| crystal | space group | functional | remark | formation enthalpy [eV/atom] |
|---|---|---|---|---|
| triclinic MnAu2Ag6 | #2 | LDA | doubtful: it includes the strain energy of another functional's geometry | 0.07 |
| hexagonal Ti4AuC2As | #187 | PBEsol | - | -0.84 |
| monoclinic YTaS4 | #10 | BEEF-vdW | - | -1.42 |
| monoclinic Sn3Te4 | #14 | r²SCAN+rVV10 | - | -0.17 |
| orthorhombic Ag2HgSnS2Se2 | #38 | r²SCAN+D3(BJ) | doubtful: it includes the strain energy of another functional's geometry | -0.30 |
| trigonal SnSi9C2 | #156 | r²SCAN | doubtful: it includes the strain energy of another functional's geometry | 0.66 |
| tetragonal Co2CuAl | #123 | PBEsol | - | -0.15 |
| TiSn2PtSe8 | P2/m | r²SCAN+D3(BJ) | - | -0.61 |